Computed values

cubic Cs2ScInF6 (space group #225); r²SCAN+rVV10; net moment: 0.00 μB per atom
monoclinic BiSbI2 (space group #12); r²SCAN+rVV10; energy of formation: -0.31 eV per atom
LaAlF6 (space group R-3m); PBEsol; volume: 11.4 Å³ per atom
tetragonal BaSrSn (space group #129); r2SCAN; net moment: 0.00 μB per atom